bare W(100), one impact of a neutral 15 eV He atom, incident along the normal, on a line that passes 0.35 Å from W 1.5 Å below the top and 1.87 Å from W 3.1 Å below the top, slab at 0 K, depths below the host's highest atom, negative above it by r²SCAN molecular dynamics (remark: one trajectory, not a mean) -> kinetic energy of the projectile (at 0.5 fs) 14.89 eV, kinetic energy of the projectile (at 2.9 fs) 14.64 eV, kinetic energy of the projectile (at 5.4 fs) 14.02 eV, kinetic energy of the projectile (at 7.9 fs) 12.79 eV, kinetic energy of the projectile (at 10.6 fs) 11.11 eV, kinetic energy of the projectile (at 14.2 fs) 1.72 eV